{"compound": "TiTaZr2Si8", "space_group": "C222", "method": "RPBE", "remark": "doubtful: it includes the strain energy of another functional's geometry", "mixing enthalpy with respect to F222 ZrTiSi4 and F222 ZrTaSi4 [meV/atom]": -5.484}